DFT results

Crystal; Space group; Functional; Remark; Net magnetic moment [μB/atom]
SnGaIn5; Pbcm; DFT (r2SCAN); -; 0.00
Al4Ni2ZrSi; I4/mmm; r2SCAN+rVV10; -; 0.00
GeNb3O3Br8F; P1; DFT (r2SCAN); -; 0.00
Lu3GdO6; Pm; DFT (r2SCAN); the magnetic order is undecided; 0.23